DFT results

Calculations on Zn in place of one Si atom in the top plane of the Si/Ti-terminated Ti5Si3(0001) surface with r2SCAN+rVV10 on rescaled rev-vdW-DF2 geometries (remark: the same calculation in rev-vdW-DF2 missed its lab check on pure metals; the slab may have a lower magnetic state) yield a substitution energy (Zn taken from solid Zn, Si returned to solid Si) of 1.77 eV and a segregation energy (from the like site 5.1 Å deep, negative if this site is favored) of -0.04 eV. Calculations on a single Pd-for-Si substitution in the top atomic plane of the Si/Ti-terminated C54-TiSi2(131) slab (lattice constants ordered a < b < c) with rev-vdW-DF2 (remark: this method missed its lab check on pure metals) yield a substitution energy (Pd taken from solid Pd, Si returned to solid Si) of 0.33 eV and a segregation energy (from the like site 4.6 Å deep, negative if this site is favored) of -0.80 eV.